First-principles data

At the TASK on r2SCAN geometries level, C-substituted GaSb (F-43m, 1.56% C occupancy on the Ga site, 2.7×10²⁰ cm⁻³) (neutral dopant repeated periodically, cell clamped at the dopant-free r2SCAN+rVV10 lattice, SO coupling ignored) (remark: not checked against measurements) shows a calculated mean energy of the impurity band in the gap (above the valence band edge) of 0.60 eV, a calculated bottom of the impurity band in the gap (above the valence band edge) of 0.07 eV, a calculated top of the impurity band in the gap (above the valence band edge) of 0.73 eV, a filling of the impurity band in the gap of 50 %, a share on C of the impurity band in the gap of 13 % and a share on C's neighbors of the impurity band in the gap of 38 %.
According to LAK on r2SCAN geometries, CdTe (F-43m) with Sb on 1.56% of the Te sites (2.3×10²⁰ cm⁻³) (periodic array of neutral dopants, at the undoped r2SCAN+rVV10 lattice, no spin-orbit coupling) (remark: not checked against measurements; its carriers are neither clearly free nor bound; the valence band edge is ill-defined) has a calculated mean energy of the impurity band in the gap (above the valence band edge) of 0.06 eV, a calculated bottom of the impurity band in the gap (above the valence band edge) of 0.03 eV, a calculated top of the impurity band in the gap (above the valence band edge) of 0.12 eV, a filling of the impurity band in the gap of 72 %, a share on Sb of the impurity band in the gap of 19 % and a share on Sb's neighbors of the impurity band in the gap of 10 %.
According to LAK on r2SCAN geometries, Zn2SnO4 (P4122) with Zr on 12.5% of the Zn sites (3.1×10²¹ cm⁻³) (periodic array of neutral dopants, site beside 4 O, at the undoped r2SCAN lattice, site symmetry 1, no spin-orbit coupling) (remark: not checked against measurements; the host is distorted throughout the cell; another form is close in energy, and other methods may prefer it) has a calculated mean energy of the impurity band in the gap (above the valence band edge) of 1.68 eV, a calculated bottom of the impurity band in the gap (above the valence band edge) of 1.19 eV, a calculated top of the impurity band in the gap (above the valence band edge) of 1.89 eV, a filling of the impurity band in the gap of 100 %, a share on Zr of the impurity band in the gap of 6 % and a share on Zr's neighbors of the impurity band in the gap of 8 %.
At the r2SCAN level, 3C-SiC (F-43m) containing 1.5×10²¹ cm⁻³ of substitutional S_Si (3.12% of the Si sublattice) (neutral dopants in a periodic supercell, lattice constants fixed at the undoped r2SCAN values, 3m site symmetry, without SOC) (remark: not checked against measurements) shows a calculated mean energy of the impurity band in the gap (above the valence band edge) of 1.27 eV, a calculated bottom of the impurity band in the gap (above the valence band edge) of 0.90 eV, a calculated top of the impurity band in the gap (above the valence band edge) of 1.41 eV, a filling of the impurity band in the gap of 100 %, a share on S of the impurity band in the gap of 24 % and a share on S's neighbors of the impurity band in the gap of 37 %.
According to TASK on r2SCAN geometries, SiGe (F-43m) with Se on 1.56% of the Ge sites (3.7×10²⁰ cm⁻³) (ordered alloy, periodic array of neutral dopants, at the undoped r2SCAN lattice, no spin-orbit coupling) (remark: not checked against measurements; its carriers are neither clearly free nor bound) has a calculated mean energy of the impurity band in the gap (above the valence band edge) of 0.93 eV, a calculated bottom of the impurity band in the gap (above the valence band edge) of 0.57 eV, a calculated top of the impurity band in the gap (above the valence band edge) of 1.04 eV, a filling of the impurity band in the gap of 98 %, a share on Se of the impurity band in the gap of 14 % and a share on Se's neighbors of the impurity band in the gap of 37 %.
According to TASK on r2SCAN geometries, arsenic-doped P6₃mc ZnO with 1.39% substitution on the zinc sublattice (5.9×10²⁰ dopant atoms/cm³) (neutral-dopant supercell, cell held at the pristine r2SCAN lattice, mirror-only site symmetry, spin-orbit coupling omitted) (remark: not checked against measurements; another form is close in energy, and other methods may prefer it) has a calculated mean energy of the impurity band in the gap (above the valence band edge) of 0.36 eV, a calculated bottom of the impurity band in the gap (above the valence band edge) of 0.30 eV, a calculated top of the impurity band in the gap (above the valence band edge) of 0.38 eV, a filling of the impurity band in the gap of 100 %, a share on As of the impurity band in the gap of 12 % and a share on As's neighbors of the impurity band in the gap of 63 %.
According to r2SCAN, the F-43m phase of AlP with Ge-for-P substitution at 6.25% of the P positions (doping level 1.5×10²¹ cm⁻³) (without spin-orbit coupling, periodic arrangement of neutral dopant atoms, undoped bulk r2SCAN cell dimensions) (remark: not checked against measurements; its carriers are neither clearly free nor bound; the valence band edge is ill-defined) has a calculated mean energy of the impurity band in the gap (above the valence band edge) of 0.17 eV, a calculated bottom of the impurity band in the gap (above the valence band edge) of -0.12 eV, a calculated top of the impurity band in the gap (above the valence band edge) of 0.45 eV, a filling of the impurity band in the gap of 76 %, a share on Ge of the impurity band in the gap of 30 % and a share on Ge's neighbors of the impurity band in the gap of 16 %.